Formula & Symmetry & Case & Functional & Remark & Result \\
\hline
KZn2(BO3)Cl2 & R32 & self-trapped electron & r²SCAN & no self-trapped carrier was found & trapping energy 0.00 eV \\
InSnS$_{3}$ & #162 & - & r²SCAN+rVV10 & - & layer ionisation energy 6.09 eV; layer electron affinity 4.71 eV; layer thickness between outermost nuclei 3.42 Å; layer strain when freed 0.0 %; layer spacing in the crystal 6.72 Å; shortest contact between layers 3.71 Å \\
Ba2LaSbO6 & R-3 & K on Ba's site & r²SCAN with HSE06 band edges & - & zero phonon line (electron capture at charge 0) 4.97 eV; relaxation energy (electron capture at charge 0) 1.32 eV; mean phonon energy (electron capture at charge 0) 52 meV; lower bound on the Huang Rhys factor (electron capture at charge 0) 25.4; classical barrier to nonradiative capture (electron capture at charge 0) 2.52 eV; emission peak if radiative (electron capture at charge 0) 3.65 eV \\
NbSeCl$_{3}$ & #13 & Cl-site Br (Br$_{Cl}$), site 4g at 0.36 0.29 0.07, in the growth that favours it most & r²SCAN+rVV10 with HSE06 band edges & - & formation energy with Fermi level at valence band top (charge 0) 0.41 eV \\
ErMoB$_{4}$(100) surface & #55 & top layer B (out of ErMoB), then B, ErMo (out of ErMoB) and B, from the bulk band edges & r²SCAN & 4f levels left out & electron affinity 4.25 eV \\
Sr$_{2}$Rh(100) surface & #225 & top layer half a plane of Rh, then 2 Sr & r²SCAN & - & tensile surface stress averaged over directions -0.9 N/m \\
AgInTeSe & Cc & Ag vacancy, in the growth that favours it most & r²SCAN+rVV10 with HSE06 band edges & - & formation energy with Fermi level at valence band top (charge 0) 0.74 eV; formation energy with Fermi level at valence band top (charge -1) 0.78 eV \\
Si2(CN2)N2 & Aea2 & interstitial Fe, in equilibrium with the phases into which the crystal would decompose & r²SCAN with HSE06 band edges & - & formation energy with Fermi level at valence band top (charge -3) 16.66 eV; formation energy with Fermi level at valence band top (charge -4) 23.42 eV \\
NdCuIn(10$\bar{1}$0) surface & #189 & top layer half a plane of NdCuIn, then In & r²SCAN & - & tensile surface stress averaged over directions 0.9 N/m \\
Ta3Si2 & P4/mbm & (100) surface, ending in half a plane of Ta over Si & r²SCAN & - & work function 3.92 eV \\
MnPt$_{3}$O$_{8}$(0001) surface & #166 & top layer 4 O, then MnPt$_{3}$, from the bulk band edges & HSE06 & - & ionization potential 8.41 eV \\
Al$_{17}$O$_{21}$N$_{3}$ & #1 & O-site F (F$_{O}$), site 1a at 0.84 0.58 0.82, in the growth that favours it most & r²SCAN with HSE06 band edges & - & formation energy with Fermi level in mid gap -0.07 eV \\
InAl$_{2}$As$_{3}$ & #9 & As-site O (O$_{As}$), site 4a at 0.14 0.09 0.39, in the growth that favours it most & r²SCAN+rVV10 with HSE06 band edges & - & formation energy with Fermi level at valence band top (charge +1) 1.82 eV; formation energy with Fermi level at valence band top (charge 0) 2.80 eV; formation energy with Fermi level at valence band top (charge -1) 3.53 eV; formation energy with Fermi level at valence band top (charge -2) 5.82 eV; formation energy with Fermi level at valence band top (charge -3) 8.10 eV \\
CuP$_{2}$Se & #61 & Se-site As (As$_{Se}$) & r²SCAN+rVV10 with HSE06 band edges & - & emission width at 300 K (electron capture at charge 0) 0.20 eV \\
CsTi$_{2}$Cl$_{7}$(001) surface & #11 & top layer CsCl$_{3}$, then Ti$_{2}$Cl, from the bulk band edges & r²SCAN+U+rVV10 & - & electron affinity 4.02 eV \\
GdFe2Si2 & I4/mmm & (101) surface, ending in Gd over Fe and, on the other side, ending in Fe over Si & r²SCAN & - & mean surface energy 1.96 J/m²; mean tensile surface stress averaged over directions -0.2 N/m \\